Comparing methods with experiment: density

Te2SeO7 (Pmn21): calculated: r2SCAN+D4 4.86 g/cm³; HSEsol 4.82 g/cm³; HSE06+D3 4.94 g/cm³; r2SCAN+D3(BJ) 4.869 g/cm³; DFT-r2SCAN 4.73 g/cm³; r2SCAN+rVV10 4.92 g/cm³ | expt.: 4.82 g/cm³ (directly measured density, not X-ray); 4.85 g/cm³ (X-ray diffraction)
Yb2O2S (P-3m1): calculated: DFT-r2SCAN 8.75 g/cm³; DFT-HSE06 8.928 g/cm³ | expt.: 8.69 g/cm³ (X-ray)
LiAlSi2O6·H2O (P1): calculated: DFT-r2SCAN 2.3 g/cm³ | expt.: 2.28 g/cm³ (bikitaite, calculated from X-ray cell)
CsHoZnSe3 (Cmcm): calculated: DFT-HSE06 5.43 g/cm³; r2SCAN+rVV10 5.67 g/cm³ | expt.: 5.604 g/cm³ (orthorhombic, 153 K, X-ray density from lattice parameters)
rock-salt NaCl: calculated: r2SCAN0 2.21 g/cm³; DFT-PBEsol 2.206 g/cm³; DFT (LDA) 2.38 g/cm³; DFT-r2SCAN 2.218 g/cm³; PBE0 2.15 g/cm³; r2SCAN+rVV10 2.25 g/cm³; DFT-HSE06 2.15 g/cm³; DFT-PBE 2.103 g/cm³ | expt.: 2.163 g/cm³ (cubic, single crystal, 298 K); 2.16 g/cm³ (300 K)
Sr5Bi3 (P63/mcm): calculated: DFT-PBEsol 5.931 g/cm³; DFT-r2SCAN 5.72 g/cm³; r2SCAN+rVV10 5.84 g/cm³ | expt.: 5.77 g/cm³ (Mn5Si3 type, X-ray diffraction)
MgSiO3 (Pbcn): calculated: DFT-r2SCAN 3.1 g/cm³; r2SCAN0 3.15 g/cm³; DFT-HSE06 3.08 g/cm³; DFT (LDA) 3.181 g/cm³; SCAN 3.14 g/cm³ | expt.: 3.1 g/cm³ (protoenstatite, 293 K); 3.101 g/cm³ (protoenstatite, X-ray density)
OsAsSe (P21/c): calculated: r2SCAN+rVV10 10.69 g/cm³; DFT-HSE06 10.88 g/cm³; DFT-r2SCAN 10.68 g/cm³ | expt.: 10.77 g/cm³ (arsenopyrite type, 298 K, X-ray density)
PdBe12 (I4/mmm): calculated: DFT-r2SCAN 3.24 g/cm³ | expt.: 3.169 g/cm³ (X-ray density); 3.18 g/cm³
two-layer pseudowollastonite (CaSiO3) (C2/c): calculated: r2SCAN0 2.96 g/cm³; SCAN 2.95 g/cm³; r2SCAN+rVV10 2.96 g/cm³; r2SCANh 2.94 g/cm³; DFT-r2SCAN 2.92 g/cm³; DFT-HSE06 2.9 g/cm³ | expt.: 2.905 g/cm³ (α, pseudowollastonite)
UN2 (Fm-3m): calculated: r2SCAN+rVV10 12.2 g/cm³; DFT-r2SCAN 12.12 g/cm³; DFT-PBE 12.02 g/cm³; DFT-HSE06 12.46 g/cm³ | expt.: 11.73 g/cm³ (cubic, theoretical (full) density); 11.799 g/cm³ (X-ray density)
IrO2 (P42/mnm): calculated: r2SCANh 11.75 g/cm³; DFT-r2SCAN 11.7 g/cm³; vdW-DF3-opt2 11.6 g/cm³; DFT-HSE06 11.76 g/cm³; DFT-PBEsol 11.81 g/cm³; DFT-PBE 11.33 g/cm³; r2SCAN+rVV10 11.78 g/cm³ | expt.: 11.66 g/cm³ (tetragonal); 11.7 g/cm³ (tetragonal, 298 K); 11.72 g/cm³ (tetragonal)